Within r2SCAN-L, Ca3Ni2Ga3 (No. 2) is found to have an average DOS within approximately ±0.4 eV of the Fermi level of 0.513 states/eV per atom.

A neutral In monovacancy (VIn) in Mg3Rh2PdIn3 (No. 189) (27-site supercell) was studied in DFT (r2SCAN), where its average DOS within approximately ±0.4 eV of the Fermi level equals 0.438 states/eV per atom.

Within r2SCAN+SOC, a neutral Y monovacancy (VY) (18-fold site) in YNi2Al3 (No. 191) (36-site supercell) is found to have an average DOS within approximately ±0.4 eV of the Fermi level of 0.434 states/eV per atom.

Within DFT (r2SCAN), an Al dopant on a Pd site (AlPd) in TaPd (No. 129) (1 out of 16) is found to have an average DOS within approximately ±0.4 eV of the Fermi level of 0.642 states/eV per atom.

Mg5Pt6Al (No. 71) was studied in hybrid DFT (HSE06), where its average DOS within approximately ±0.4 eV of the Fermi level equals 0.187 states/eV per atom.

Neutral interstitial N (N_i) in TaNb14Mo (No. 123) (32-site supercell) was studied in DFT (PBEsol), where its average DOS within approximately ±0.4 eV of the Fermi level equals 1.093 states/eV per atom.

Within DFT (r2SCAN), a Mg dopant on a Mn site (MgMn) (next to 4 Ge and 4 Mn) in inverse Heusler Mn2CoGe (x_Mg = 12.5%) is found to have an average DOS within approximately ±0.4 eV of the Fermi level of 0.438 states/eV per atom, a spin polarization near the Fermi level of -7.05 %, a total spin moment per cell of 30.89 Bohr magnetons and a largest on-site spin moment of 3.776 Bohr magnetons.

Within r2SCAN+D3(BJ), a neutral Ru vacancy in Ru2Cl5I (Amm2) (32-atom cell) is found to have an average DOS within approximately ±0.4 eV of the Fermi level of 0.797 states/eV per atom.

Within DFT (PBEsol), NbWRu2O8 (No. 47) is found to have an average DOS within approximately ±0.4 eV of the Fermi level of 0.571 states/eV per atom.

Zn substituting for Al in Mg3Ag4Al (R-3m) (1 in 4) was studied in r2SCAN-L, where its average DOS within approximately ±0.4 eV of the Fermi level equals 0.270 states/eV per atom.

A neutral Al vacancy (next to 6 Al, 2 Ga and 4 Zn) in Zn2Ga2Al3 (P-1) (28-atom cell) was studied in DFT-LDA, where its average DOS within approximately ±0.4 eV of the Fermi level equals 0.367 states/eV per atom.

Within DFT (r2SCAN), a Ni dopant on a Si site (NiSi) (4-fold site) in Ca2MgPt4Si3 (No. 115) (1 out of 12) is found to have an average DOS within approximately ±0.4 eV of the Fermi level of 0.507 states/eV per atom.

A vanadium dopant on a W site in TaWMoP3 (No. 146) (1 out of 4) was studied in DFT (PBEsol), where its average DOS within approximately ±0.4 eV of the Fermi level equals 0.457 states/eV per atom.

A neutral Sr monovacancy (VSr) in SrLaSi4 (No. 119) (30-site supercell) was studied in DFT (PBEsol), where its average DOS within approximately ±0.4 eV of the Fermi level equals 0.328 states/eV per atom.

Within DFT (PBEsol), a Li dopant on a Rh site (LiRh) in Ti2Rh (No. 139) (1 out of 9) is found to have an average DOS within approximately ±0.4 eV of the Fermi level of 0.665 states/eV per atom.

Within TM, neutral antisite Mg on the Ga sublattice (MgGa) in Mg2Co3Ga (No. 166) (24-site supercell) is found to have an average DOS within approximately ±0.4 eV of the Fermi level of 0.573 states/eV per atom, a spin polarization near the Fermi level of -35.06 %, a total spin moment per cell of 15.73 Bohr magnetons and a largest on-site spin moment of 1.412 Bohr magnetons.

Within hybrid DFT (HSE06), a neutral Te monovacancy (VTe) (next to 3 Cd and 3 Sn) in Cd4SnS3Te2 (No. 8) (30-site supercell) is found to have an average DOS within approximately ±0.4 eV of the Fermi level of 0.131 states/eV per atom.

Within r2SCAN+SOC, a Sc dopant on a Ta site (ScTa) in Ta2RhAl3 (No. 194) (1 out of 12) is found to have an average DOS within approximately ±0.4 eV of the Fermi level of 0.567 states/eV per atom.

Within mBEEF, Sn substituting for Bi in La2AsBi (R-3m) (1 in 7) is found to have an average DOS within approximately ±0.4 eV of the Fermi level of 0.315 states/eV per atom.

Within DFT (PBEsol), a neutral Zn self-interstitial (Zn_i) in La2PtZn3Ga4 (No. 115) (30-site supercell) is found to have an average DOS within approximately ±0.4 eV of the Fermi level of 0.373 states/eV per atom.

Within hybrid DFT (HSE06), a neutral Si monovacancy (VSi) in Nb4InSiC2 (No. 187) (32-site supercell) is found to have an average DOS within approximately ±0.4 eV of the Fermi level of 0.372 states/eV per atom.

TiHf2TaSe8 (No. 10) was studied in SCAN+rVV10, where its average DOS within approximately ±0.4 eV of the Fermi level equals 0.340 states/eV per atom.

Cl substituting for C in YRu2Zn2C (P4/mmm) (1 in 4) was studied in HISS, where its average DOS within approximately ±0.4 eV of the Fermi level equals 0.272 states/eV per atom.

Within r2SCAN+D3(BJ)-ATM, a neutral Ru monovacancy (VRu) (site 1 of 3) in Ru3CuAl4 (No. 123) (32-site supercell) is found to have an average DOS within approximately ±0.4 eV of the Fermi level of 0.393 states/eV per atom.

A Zn dopant on a Ni site (ZnNi) in NiCuGa4 (No. 69) (1 out of 4) was studied in DFT (r2SCAN), where its average DOS within approximately ±0.4 eV of the Fermi level equals 0.384 states/eV per atom.

A neutral Ni monovacancy (VNi) (10-fold site) in YCo4Ni8 (No. 12) (26-site supercell) was studied in DFT (r2SCAN), where its average DOS within approximately ±0.4 eV of the Fermi level equals 0.939 states/eV per atom, its spin polarization near the Fermi level equals -66.17 %, its total spin moment per cell equals 22.05 Bohr magnetons and its largest on-site spin moment equals 1.798 Bohr magnetons.

FeW3 (No. 225) was studied in DFT (PBEsol), where its average DOS within approximately ±0.4 eV of the Fermi level equals 0.753 states/eV per atom, its spin polarization near the Fermi level equals 25.84 % and its largest on-site spin moment equals 1.840 Bohr magnetons.

A Ru dopant on a Fe site (RuFe) in Nb2FeGa3 (No. 194) (1 out of 6) was studied in DFT (PBEsol), where its average DOS within approximately ±0.4 eV of the Fermi level equals 0.648 states/eV per atom, its spin polarization near the Fermi level equals -9.21 %, its total spin moment per cell equals 6.418 Bohr magnetons and its largest on-site spin moment equals 1.209 Bohr magnetons.

A neutral Ag monovacancy (VAg) (site 2 of 3) in Sr2Ag4SnGe3 (No. 115) (30-site supercell) was studied in rev-vdW-DF2, where its average DOS within approximately ±0.4 eV of the Fermi level equals 0.469 states/eV per atom.

Within DFT-LDA, RuRh2NiAl4 (No. 38) is found to have an average DOS within approximately ±0.4 eV of the Fermi level of 0.326 states/eV per atom.

A Cd dopant on a Ti site (CdTi) in B2 TiRu (No. 221) (1 out of 16) was studied in HISS, where its average DOS within approximately ±0.4 eV of the Fermi level equals 0.173 states/eV per atom.

Within hybrid DFT (HSE06), a Cd dopant on an Ag site (CdAg) in AgCuAu2Sn2 (No. 12) (1 out of 6) is found to have an average DOS within approximately ±0.4 eV of the Fermi level of 0.275 states/eV per atom.